Computed values

the reaction CHC* → C2* + H* on Si-terminated C49-TiSi2(021) (axes a < c < b) by rev-vdW-DF2 (remark: this method missed its lab check) → activation barrier from the adsorbed reactant 1.25 eV
zincblende Si0.5Ge0.5 [F-43m], B_Si-O_i associate, an ordered alloy, in its lowest form at each charge by DD-r²SCAN (remark: not checked against measurements) → lowest principal value of the elastic dipole (positive if it expands the crystal) (charge -1, Fermi level at the valence band top) -7.2 eV, middle principal value of the elastic dipole (positive if it expands the crystal) (charge -1, Fermi level at the valence band top) -7.2 eV, highest principal value of the elastic dipole (positive if it expands the crystal) (charge -1, Fermi level at the valence band top) 7.3 eV
amorphous SiCN:H with a hydrogen content of 21 at.% (simulation cell Si46N32C26H28), reaction Si-H + NH3 → Si-NH2 + H2 of one molecule with one Si-H bond, at one 1.49 Å bond picked as typical, with the attacked Si bonded to 1 H, 1 N and 2 C, and the leaving H to 1 Si by r²SCAN on r²SCAN+rVV10 geometries (remark: barely checked against measurements; the glass is a bond-switching model; this glass's gap and easiest reactions may be those of defects; probably about 0.2 eV too low, to judge by coupled cluster on molecules; the highest of 2 saddles; a higher saddle may lie on the way) → transition-state energy (relative to the free gas and the empty glass) 2.09 eV
the gas-phase reaction WCl4(OiPr)2 → WCl4(OiPr) + OiPr by PBE0-D3(BJ) (remark: not checked against measurements) → bond dissociation enthalpy at 298 K 279.2 kJ/mol, reaction entropy at 298 K and 1 bar 220 J/(mol K)
cubic elemental tantalum [Im-3m], under a constant hydrostatic tension of 2 GPa, in tension along [111], other stresses relaxed, stress and strain counted from the hydrostatic state by r²SCAN (remark: not checked against measurements; approximate; only a few wavevectors were tested) → true stress at the first instability (by a soft phonon) 20.5 GPa, engineering tensile strain at the first instability 19.7 %
monoclinic Nb7P4 [C2/m], r2SCAN structure, axes b < c < a by HSE06 + Boltzmann transport with a constant mean free path (remark: the same calculation in r2SCAN missed its lab check) → apparent carrier density from the size of the mean Hall coefficient at 295 K 2.13 ×10²² cm⁻³, Hall mobility at 295 K per nm of mean free path 1.33 cm²/(V s)
silicon (100) surface in the 2×1 reconstruction with one hydrogen atom bonded to each dimer atom, C atom (in C5H9O2; bonded to 2 C and O) of reacted acetylacetone (enol) (turned into C5H9O2 (with H from the slab, on Si)), coverage 0.85 per nm² by r²SCAN ΔSCF on r²SCAN+rVV10 geometries (remark: other products may be lower) → core-level C 1s binding energy (from the vacuum level of the adsorbate-free surface, calibrated to one measured line) 290.66 eV
Ge (Fd-3m) with Te on 1.56% of the Ge sites (6.8×10²⁰ cm⁻³), periodic array of neutral dopants, at the undoped r2SCAN lattice, no spin-orbit coupling, conduction band edge taken at L by HSE06 on r²SCAN geometries (remark: this method missed its lab check; the sampled k-points may miss some valleys) → rise of the absorption edge (undoped host with as many electrons in jellium) 0.553 eV, optical effective mass (undoped host with as many electrons in jellium) 0.199 m_e, unscreened plasma energy (undoped host with as many electrons in jellium) 3.08 eV
free-standing (011)-oriented film of polar orthorhombic HfO2 (Pmn21, 5 cation layers thick), indexed on a 3.4 × 5.1 × 3.8 Å cell, 1×2 cell, with 1 × (O²⁻ added on the positive face and O²⁻ taken off on the negative face) per 87 Å² cell by LDA on r²SCAN+rVV10 geometries (remark: not checked against measurements; it may have no barrier to the lower form; only metastable) → vacuum level at the polarization's positive face minus that at its negative face -0.50 eV
SiHCl3 adsorbed on Mo(321) by detailed balance with unit sticking on r²SCAN+rVV10//rev-vdW-DF2 (remark: the same calculation in rev-vdW-DF2 missed its lab check on binding energies; some starts fell apart, so it may be short-lived) → log10 of the desorption rate constant in s⁻¹ (200 °C) 5.9, log10 of the desorption rate constant in s⁻¹ (300 °C) 7.6, log10 of the desorption rate constant in s⁻¹ (400 °C) 8.7
a-InGaZnO4 model prepared by cooling at 270 K/ps, O atom (bonded to 1 In, 1 Ga and 1 Zn; 3.52 Å from the defect) at an O vacancy holding one H (charge +1; as H on metal; the missing O was bonded to 1 In, 1 Ga and 2 Zn; nearest metals Ga at 1.9 Å, Zn at 2.4 Å, Zn at 2.5 Å, In at 2.8 Å and Ga at 3.3 Å) by r²SCAN (remark: such values missed their lab check; a learned potential made the glass) → quadrupole coupling C_Q of ¹⁷O -4.77 MHz, field-gradient asymmetry η 0.86
CH3CNCH3(ads) → CH3NCCH2(ads) + H(ads) on the Ru(10-11) surface by harmonic transition-state theory on optB88-vdW//rev-vdW-DF2 (remark: the same calculation in rev-vdW-DF2 missed its lab check on barriers) → log10 of the forward rate constant in s⁻¹ (200 °C) 8.6, log10 of the forward rate constant in s⁻¹ (300 °C) 9.3, log10 of the forward rate constant in s⁻¹ (400 °C) 9.9, log10 of the backward rate constant in s⁻¹ (300 °C, per site at unit coverages) 6.9